Computed values

| Formula | Symmetry | Theory | Remark | top zone-centre optical mode [cm⁻¹] |
|---|---|---|---|---|
| NiAuF6 | R-3 | r2SCAN+U | without LO-TO splitting | 570 |
| monoclinic Sr4CrMoO8 | C2/m, no. 12 | r2SCAN+U | without LO-TO splitting | 839 |
| monoclinic SrMnS2 | P21/c, no. 14 | DFT-r2SCAN | has imaginary modes; without LO-TO splitting | 385 |
| Ag2InAlTe4 | I-4 | r2SCAN+rVV10 | without LO-TO splitting | 304 |